Calculated properties

| compound | space group | system | theory | result | lab value |
|---|---|---|---|---|---|
| α-SnO | P4/nmm | sheet, 3 layers | r2SCAN+D3(BJ) | valence band maximum below the vacuum level 4.39 eV | SnO (P4/nmm): ionisation energy = 4.65 eV (film, p-type, measured in air, photoelectron spectroscopy in air) |
| W₃MoCrN₅ | P3m1, trigonal | Zr on the W site (ZrW) (site 2 of 3), on 1 of 12 sublattice sites | DFT-LDA | average DOS within approximately ±0.4 eV of the Fermi level 0.602 states/eV per atom | - |